DFT results

1. PdCoO2(0001) (R-3m) on a RuSi(100) (P213) substrate: r²SCAN+rVV10 (remark: this method failed a lab check: work of separation) work of separation (WoS) 4.69 J m⁻²
2. I-42m Cu2ZnSiTe4(110) on R-3m NaScO2(10-11): r²SCAN+rVV10 work of separation (WoS) 0.544 J m⁻², smallest cross-interface atomic separation 1.91 Å, interface dipole 2.01 eV
3. CsPbBr3(100) (Pm-3m)/ZnCr2O4(100) (Fd-3m) junction: r²SCAN+rVV10 with HSE06 band edges VBO (film − the substrate) 1.50 eV, CBO (film − the substrate) -1.74 eV
4. In0.6875Ga0.3125As/In0.375Al0.625As0.8125Sb0.1875 on GaSb(001): HSE06 + spin-orbit coupling CBO (second layer − the first layer) 0.768 eV, VBO (first layer − the second layer) 0.0953 eV, computed Eg(first layer) 0.163 eV, computed Eg(second layer) 1.03 eV
5. Zr4BN3 (space group Pm-3m): r²SCAN D_calc 6.87 g/cm3, energy relative to the most stable decomposition products 21 meV atom⁻¹, E_coh per atom 7.08 eV atom⁻¹, density of states at the Fermi energy 0.30 per eV per atom
6. BeTe(110) (F-43m)/Ga2AsP(100) (P-4m2) [zincblende (110)] junction: r²SCAN+rVV10 with HSE06 band edges VBO (film − the substrate) -0.0641 eV, CBO (film − the substrate) 0.560 eV
7. Zr(10-11) (P63/mmc) on a V(110) (Im-3m) substrate: r²SCAN+rVV10 work of separation (WoS) 4.04 J m⁻², smallest cross-interface atomic separation 2.57 Å, contact potential difference Φ(film) − Φ(substrate) -1.08 eV
8. ErSb(100) (Fm-3m) on a V5Si3(110) (I4/mcm) substrate: r²SCAN+rVV10 work of separation (WoS) 2.28 J m⁻², smallest cross-interface atomic separation 2.65 Å, contact potential difference Φ(film) − Φ(substrate) 0.0138 eV
9. Al(100) (Fm-3m) on a VB2(10-11) (P6/mmm) substrate: r²SCAN+rVV10 work of separation (WoS) 2.64 J m⁻², smallest cross-interface atomic separation 2.19 Å, contact potential difference Φ(film) − Φ(substrate) -0.447 eV
10. AlB2(10-12) (P6/mmm) on an AgGaS2(101) (I-42d) substrate: r²SCAN+rVV10 smallest cross-interface atomic separation 2.32 Å, interface dipole -0.505 eV
11. Au(111) (Fm-3m) on a Bi2Se3O10(110) (C2/c) substrate: r²SCAN+rVV10 smallest cross-interface atomic separation 2.34 Å, interface dipole 0.226 eV
12. La4Ti3O12(0001) (R-3) on a MgF2(101) (P42/mnm) substrate, coincidence cell 2: r²SCAN+rVV10 work of separation (WoS) 0.845 J m⁻², smallest cross-interface atomic separation 2.10 Å, interface dipole -1.11 eV
13. WTe2/MoSeS vdW heterojunction: r²SCAN+rVV10 interfacial binding energy (Eb) 17.6 meV/Å^2, interlayer separation 3.61 Å, interface dipole -0.143 eV
14. BaNbO3(110) (Pm-3m)/CuInS2(110) (I-42d) stack: r²SCAN+rVV10 with HSE06 band edges (remark: this method failed a lab check: a barrier's change between two metals on one substrate) n-SBH -0.504 eV, p-SBH 1.69 eV
15. AlOCl on SnSe2: r²SCAN+rVV10 with HSE06 band edges CBO (top layer − the bottom layer) 3.66 eV
16. P63/mmc BN(0001) on R-3m KErTe2(10-14): r²SCAN+rVV10 with HSE06 band edges (remark: 4f levels left out) VBO (film − the substrate) -2.25 eV, CBO (film − the substrate) 1.62 eV
17. I4/mcm Fe2B(001) on I4/mmm Sr4As2O(001): r²SCAN+rVV10 (remark: this method failed a lab check: work of separation) work of separation (WoS) 1.30 J m⁻²
18. GeSe(100) (Pnma) on a BP(100) (F-43m) substrate, coincidence cell 2: r²SCAN+rVV10 smallest cross-interface atomic separation 2.03 Å, interface dipole -0.110 eV
19. MoS2(0001) (R3m)/Ge2Sb2Te5(0001) (P-3m1) junction: r²SCAN+rVV10 with HSE06 band edges VBO (film − the substrate) -0.905 eV, CBO (film − the substrate) 0.173 eV
20. Ti6Ga2H (space group Fm-3m, no. 225): r²SCAN V/N 14.4 Å³/atom
21. P63/mmc ZrNi3(10-10) on Fm-3m GeTe(100): r²SCAN+rVV10 with HSE06 band edges (remark: this method failed a lab check: a barrier's change between two metals on one substrate) n-SBH 0.396 eV, p-SBH -0.115 eV
22. WSe2 on GaS: r²SCAN+rVV10 with HSE06 band edges (remark: this method failed a lab check: barrier for holes) VBO (bottom layer − the top layer) -1.58 eV
23. LaRu2(100) (Fd-3m) on a Cu(100) (Fm-3m) substrate: r²SCAN+rVV10 work of separation (WoS) 2.83 J m⁻², smallest cross-interface atomic separation 2.43 Å, contact potential difference Φ(film) − Φ(substrate) -0.857 eV
24. ZrO2(111) (Fm-3m)/SnS2(0001) (P-3m1) junction: r²SCAN+rVV10 with HSE06 band edges VBO (film − the substrate) 0.123 eV, CBO (film − the substrate) 2.84 eV